Calculated properties

crystal	system	theory	remark	result
mono-Cl-terminated Si(100)-(2×1) (one Cl bonded to each dimer atom)	etch step Cl2(g) → Cl (near the surface, with no covalent bond to it) + Cl (on a further Si), with none of the surface's bonds parted (the first reaction of Cl2 near the Si-Ge back bond of (*Ge)SiCl3; once the site has reacted with 2 Cl2; Ge in place of three of the site's Si neighbours), 1.18 nm² cell	RPBE//r2SCAN+rVV10	r2SCAN+rVV10 missed its lab check on barriers; a higher saddle may lie on the way; another bond may react more easily; includes the strain of a crowded layer; the product is barely a minimum	reverse barrier 0.04 eV
a regular O atom near the interface of amorphous HfO2 on amorphous InGa3Zn2O8	3.4 Å into the amorphous HfO2 from interface 1, total charge +1, reaction: O-H → H on another O, sought towards the channel's middle	HISS	one path at one site in one model; an end point may not be fully relaxed; may include a change elsewhere in the stack; the path dips below its end; not checked against measurements	reverse barrier 0.81 eV; energy of the final state relative to the initial state -0.19 eV
silanol-terminated SiO2(101) in the α-cristobalite structure, αOH = 4.9 OH/nm² (single silanols only)	reaction O-Hf(C5H5)(NMe2)2* + H → O-Hf(C5H5)(NMe2)* + HNMe2 (ligand's removal by a hydrogen atom; following O-H* + HfCp(NMe2)3 → O-Hf(C5H5)(NMe2)2* + HNMe2; the grafted Hf is bonded to one O of the surface), 1.63 nm² cell	HSE06-D3(BJ)//r2SCAN+rVV10	not checked against measurements; other bonds change too	reverse reaction barrier relative to the adsorbed product state 1.17 eV; overall reaction barrier, maximum energy rise from any state to a subsequent state, including product desorption 1.06 eV
fluorinated α-Al2O3(1-102), with 8.2 terminal F and 8.2 bridging F per nm²	etch step *AlF3 + HCl(g) → *AlF3-Cl + H (on 1 O) (HCl splitting its H-Cl bond), 1.22 nm² cell	r2SCAN+rVV10	not checked against measurements; a higher saddle may lie on the way; a lower path may exist; a surface atom is also pulled from its site; other bonds change too; the product isn't quite the equation's; the saddle covers only a later part of the step; the saddle covers only part of the step; the surface is metastable, as it has a lower form	reverse barrier 3.13 eV
amorphous InGaZnO4 with an OH coverage of 6.9 nm⁻²	etch step *Ga + *OH + HF(g) + NH3(g) → *Ga-F + H2O(g) + NH3(g) (HF turning OH into H2O, with NH3 as the proton's relay, with its F going to Ga), 1.16 nm² cell	r2SCAN+rVV10	not checked against measurements; a higher saddle may lie on the way; one patch of a glass that a learned potential made; the product is barely a minimum; the saddle covers only a later part of the step; the saddle covers only part of the step; the surface is metastable, as it has a lower form	activation energy of the reverse reaction, measured from the adsorbed products 0.01 eV
Ge(001)-(2×1):Cl surface, apart from the reacting sites	reaction Si3H8(g) → Si2H5* + SiH3* (dissociative adsorption) at the two atoms of one dimer (bare Ge and bare Ge), 2.56 nm² cell	RPBE//r2SCAN+rVV10	r2SCAN+rVV10 missed its lab check on barriers; one fragment hasn't reached its own site; other bonds change too	reverse barrier 0.06 eV
a regular O atom near the interface of amorphous HfO2 on amorphous InGaZnO4	5.7 Å into the amorphous HfO2 from interface 1, total charge +1, reaction: O-H → H on another O, sought towards the channel's middle	DFT-HSE06	one path at one site in one model; an end point may not be fully relaxed; the path dips below its end; not checked against measurements	reverse barrier 0.30 eV; energy of the final state relative to the initial state 0.31 eV
a Ga dangling bond (backed by three N) near the interface of Al2O3 on Al0.25Ga0.75N(0001)	0.9 Å into the Al0.25Ga0.75N from interface 1, the Ga face, (0001), of Al0.25Ga0.75N against Al2O3, total charge 0, reaction: Ga• + H2O → Ga-OH + H	DFT-r2SCAN	one path at one site in one model; the released atom ends up bonded, not free; not checked against measurements	reverse barrier 0.50 eV
Si0.5Ge0.5(100)-(2×1), with one F on each dimer atom	etch step (*Si)2GeF2 + F(g) → (*Si)GeF3 + *Si• (F• breaking the Ge-Si back bond, from the Ge side; once the site has reacted with 1 F2), at a site where one Ge atom starts bonded to F at 1.72, F at 1.77, Si at 2.39, Si at 2.40 Å, 1.22 nm² cell	HSE06-D3(BJ)//r2SCAN+rVV10	this method missed its lab check on barriers; a barrierless path may exist; a lower path may exist; its electronic state is in doubt; one random arrangement of the alloy; semilocal DFT tends to lower or remove radicals' barriers; the etchant has already bound at the start; the path was followed in a higher electronic state; the saddle covers only part of the step; the saddle may be that of another motion	reverse barrier 0.99 eV
(110) surface of molybdenum carrying 3.6 Cl per nm² on the terrace	etch step *MoCl3 + *Cl → MoCl4(g) (the Mo is an adatom, and takes Cl from the terrace), 1.12 nm² cell	r2SCAN+rVV10	not checked against measurements; a structure isn't fully relaxed	activation energy of the reverse reaction, measured from the adsorbed products 0.48 eV
bare monoclinic HfO2(-111)	etch step *HfCl + HCl(g) → *HfCl-Cl + H (on 1 O) (HCl splitting its H-Cl bond; once the site has reacted with 1 HCl), 1.31 nm² cell	RPBE//r2SCAN+rVV10	not checked against measurements; a higher saddle may lie on the way; a lower path may exist; other bonds change too; the product isn't quite the equation's; the saddle covers only a later part of the step; the saddle covers only part of the step	reverse barrier 0.45 eV
O-vacancy defect near the interface of an amorphous HfO2 film on amorphous In3GaZn2O8	0.0 Å into the amorphous HfO2 from interface 2, total charge 0, reaction: the O vacancy + H2 → 2 H on its cations	DFT-HSE06	one path at one site in one model; may include a change elsewhere in the stack; not checked against measurements	reverse barrier 0.82 eV
normal Zn-O bond near the interface of a-Al2O3 on a-In3GaZn2O8	0.6 Å into the amorphous In3GaZn2O8 from interface 2, total charge 0, reaction: Zn-O + H2 → Zn-H + H-O	DFT-r2SCAN	one path at one site in one model; may include a change elsewhere in the stack; not checked against measurements	reverse barrier 1.03 eV
As_2O≡Ga• centre near the interface of Al2O3 on cation-terminated In0.5Ga0.5As(001)	0.5 Å into the In0.5Ga0.5As from interface 2, the lower cation-terminated (001) face of In0.5Ga0.5As against Al2O3, total charge 0, reaction: Ga• + H2O → Ga-OH + H	DFT-r2SCAN	one path at one site in one model; the released atom ends up bonded, not free; the products have a lower arrangement; not checked against measurements	reverse barrier 0.25 eV
a regular O atom near the interface of amorphous Al2O3 on amorphous InGa3Zn2O8	2.8 Å into the amorphous InGa3Zn2O8 from interface 2, total charge +1, reaction: O-H → H on another O, sought towards the channel's middle	DFT-r2SCAN	one path at one site in one model; the products have a lower arrangement; not checked against measurements	reverse barrier 0.18 eV; energy of the final state relative to the initial state 0.19 eV
a Si dangling bond (backed by three Si) near the interface of Al2O3 on Si(001)	0.9 Å into the Si from interface 1, the upper (001) face of Si against Al2O3, total charge 0, reaction: Si• + H2O → Si-OH + H	DFT-r2SCAN	one path at one site in one model; the bonds that change differ from those named; the released atom ends up bonded, not free; not checked against measurements	reverse barrier 1.93 eV
O-vacancy defect near the interface of an amorphous ZrO2 film on amorphous Al2O3	0.9 Å into the amorphous Al2O3 from interface 1, total charge +1, reaction: H in the O vacancy → the vacancy + H on a nearby anion	DFT-r2SCAN	one path at one site in one model; the products have a lower arrangement; not checked against measurements	reverse barrier 0.43 eV; energy of the final state relative to the initial state 2.69 eV
threefold-coordinated Si atom (Si_3≡Si•) near the interface of HfO2/SiO2 on Si(001)	0.4 Å into the Si from interface 1, the upper (001) face of Si against SiO2, total charge +1, reaction: Si-H + H on an anion → bare Si + H2	DFT-r2SCAN	one path at one site in one model; the products have a lower arrangement; the same calculation in HSE06 missed its lab check	reverse barrier 0.84 eV
Si4O5N2 on (001) silicon	Si dangling bond (backed by three Si, a model of the Pb1 centre) near the interface, 1.0 Å into the Si from interface 2, total charge 0, reaction: Si• + H2O → Si-OH + H	RPBE	one path at one site in one model; the bonds that change differ from those named; the released atom ends up bonded, not free; not checked against measurements	reverse barrier 0.39 eV
O vacancy in the near-interface region of SiO2 on polar-face GaN	1.2 Å into the amorphous SiO2 from interface 1, the Ga face, (0001), of GaN against SiO2, total charge +1, reaction: H in the O vacancy → the vacancy + H on a nearby anion	DFT-HSE06	one path at one site in one model; the products have a lower arrangement; not checked against measurements	reverse barrier 1.50 eV; energy of the final state relative to the initial state 0.95 eV
bare MgO(100)	etch step SF4(g) → F (on 1 Mg) + SF3 (on 2 Mg and 1 O) (SF4 breaking its S-F bond), 1.41 nm² cell	r2SCAN+rVV10	not checked against measurements; a barrierless path may exist; the path starts from an adduct; the saddle covers only a later part of the step; the saddle covers only part of the step	reverse barrier 0.09 eV
Si dangling bond with mixed back-bonding (two C, one N) near nitrided-SiO2-covered 4H-SiC(11-20)	0.6 Å into the 4H-SiC from interface 2, total charge -1, reaction: Si-H → H in one of that atom's back bonds	HISS	one path at one site in one model; the bonds that change differ from those named; the same calculation in HSE06 missed its lab check	reverse barrier 0.37 eV
Si dangling bond with two Si and one O back bonds near the Si(001)/SiO2 interface	1.2 Å into the Si from interface 1, total charge 0, reaction: Si-H + H2O → Si-OH + H2	RPBE	one path at one site in one model; the products have a lower arrangement; not checked against measurements	reverse barrier 1.01 eV; energy of the final state relative to the initial state 0.49 eV
clean InP(110) surface	etch step *InF + F2(g) → *InF-F + F (on 1 P) (F2 splitting its F-F bond; once the site has reacted with 1 F2), 1.47 nm² cell	rev-vdW-DF2//r2SCAN+rVV10	not checked against measurements; a barrierless path may exist; a higher saddle may lie on the way; a lower path may exist; the saddle covers only a later part of the step; the saddle covers only part of the step	reverse barrier 0.08 eV
a Ge dangling bond (backed by two Ge and one O) near the interface of HfO2 on Ge(001)	0.4 Å into the Ge from interface 2, the lower (001) face of Ge against HfO2, total charge +1, reaction: Ge-H + H on an anion → bare Ge + H2	DFT-r2SCAN	one path at one site in one model; the end is hardly a minimum; the end differs between HSE06 and r2SCAN; not checked against measurements	reverse barrier 0.01 eV; energy of the final state relative to the initial state 3.02 eV
clean In0.5Ga0.5As(110) surface	etch step *InCl2 + Cl2(g) → *InCl2-Cl + Cl (on 1 As and 1 In) (Cl2 splitting its Cl-Cl bond; once the site has reacted with 2 Cl2), 1.46 nm² cell	r2SCAN+rVV10	not checked against measurements; a barrierless path may exist; a lower path may exist; a surface atom is also pulled from its site; the alloy is an ordered stand-in; the reacting atom has left the lattice; the saddle may be that of another motion	reverse barrier 1.50 eV
three-coordinated Si bonded to one Ge, one O and one Si near the interface of HfO2/SiO2 on Si0.75Ge0.25(001) biaxially strained to Si	0.6 Å into the Si0.75Ge0.25 from interface 1, the upper (001) face of Si0.75Ge0.25 against SiO2, total charge 0, reaction: Si-H + H2O → Si-OH + H2	RPBE	one path at one site in one model; the products have a lower arrangement; not checked against measurements	reverse barrier 1.37 eV; energy of the final state relative to the initial state 1.87 eV
O-vacancy defect near the interface of an amorphous HfO2 film on amorphous Al2O3	5.0 Å into the amorphous Al2O3 from interface 1, total charge +1, reaction: H in the O vacancy → the vacancy + H on a nearby anion	DFT-HSE06	one path at one site in one model; the products have a lower arrangement; not checked against measurements	reverse barrier 0.11 eV; energy of the final state relative to the initial state 2.72 eV
SiO2 on pseudomorphic Si0.75Ge0.25(001) with the in-plane lattice constant of Si	Si dangling bond (backed by two Si and one Ge, a model of the Pb1 centre) near the interface, 1.0 Å into the Si0.75Ge0.25 from interface 1, total charge 0, reaction: Si• + HF → Si-F + H	HISS	one path at one site in one model; a route with other bond changes is lower; an end point may not be fully relaxed; more than one step, with one saddle converged; not checked against measurements	reverse barrier 1.48 eV
an O vacancy near the interface of orthorhombic Hf0.5Zr0.5O2(100) on amorphous SiO2	0.3 Å into the orthorhombic Hf0.5Zr0.5O2 from interface 1, total charge +2, reaction: H in the O vacancy + H on a nearby anion → the vacancy + H2	DFT-HSE06	one path at one site in one model; an end point may not be fully relaxed; more than one step, with one saddle converged; the path dips below its end; not checked against measurements	reverse barrier 0.59 eV
normal Si-O bond near the amorphous SiO2/amorphous InGaZnO4 interface (model 2)	2.1 Å into the amorphous SiO2 from interface 1, total charge 0, reaction: Si-O + a free H atom → Si• + H-O	LC-ωPBE	one path at one site in one model; an end point may not be fully relaxed; a higher saddle may be missing; more than one step, with one saddle converged; the path dips below its end; not checked against measurements	reverse barrier 0.57 eV
Ru(0001) with 1.0 F per nm² on its terrace	etch step *RuOF + *F → RuOF2(g) (the Ru is an adatom, and takes F from the terrace), 1.01 nm² cell	RPBE//r2SCAN+rVV10	not checked against measurements	activation energy of the reverse reaction, measured from the adsorbed products 0.24 eV